[transition-state theory on optB88-vdW//r²SCAN+rVV10] amorphous Si3N4 with surface densities of 4.3 NH2 and 4.3 NH per nm², reaction NH2* + OctSH → C8H17S* + NH3 (OctSH = 1-octanethiol), A = 2.33 nm², P = 10 Pa (remark: not checked against measurements; its edge-sharing tetrahedra may be unusually reactive; one patch of a glass that a learned potential made; the slab has a lower form): Ea for desorption of the gaseous product (Arrhenius, 250 °C) = 0.44 eV, log10(k_des/s⁻¹) of the gaseous product at 250 °C = 10.5
[transition-state theory on r²SCAN+rVV10] amorphous SiO2 with 4.1 OH per 100 Å² of surface, reaction O-H* + SiMe3(NEt2) → O-SiMe3* + HNEt2 (SiMe3(NEt2) = (diethylamino)trimethylsilane), A = 1.45 nm², P = 10 Pa (remark: not checked against measurements; one patch of a glass that a learned potential made; the reference surface relaxed to a lower form; the slab has a lower form): Ea for desorption of the gaseous product (Arrhenius, 250 °C) = 0.43 eV, log10(A_des / s⁻¹) for the gaseous product at 250 °C = 16.6, log10(k_des/s⁻¹) of the gaseous product at 250 °C = 12.5
[transition-state theory on ωB97M-V//r²SCAN+rVV10] amorphous Al2O3 with 7.2 OH per 100 Å² of surface, reaction Mo(cht)(CO)3 → Mo(cht)(CO)2* + CO (Mo(cht)(CO)3 = tricarbonyl(cycloheptatriene)molybdenum), A = 1.11 nm², P = 10 Pa (remark: not checked against measurements; one patch of a glass that a learned potential made; the slab has a lower form): Ea for desorption of the gaseous product (Arrhenius, 250 °C) = 0.19 eV, log10(k_des/s⁻¹) of the gaseous product at 250 °C = 12.6
[transition-state theory on HSE06-D3(BJ)//r²SCAN+rVV10] amorphous HfO2 with 6.7 OH per 100 Å² of surface, reaction O-H* + Hf(MeCp)2Me2 → O-Hf(MeCp)2Me* + CH4 (Hf(MeCp)2Me2 = dimethylbis(methylcyclopentadienyl)hafnium) at a full inhibitor layer of acetic acid (bound by AcOH + OH* → C2H3O2* + H2O; 6.7 per nm²), less one molecule per cell,, A = 1.19 nm², P = 10 Pa (remark: not checked against measurements; a surface atom is drawn up, over an unknown barrier; one patch of a glass that a learned potential made; with estimated vibrations): Ea for desorption of the gaseous product (Arrhenius, 250 °C) = 0.01 eV, log10(k_des/s⁻¹) of the gaseous product at 250 °C = 12.8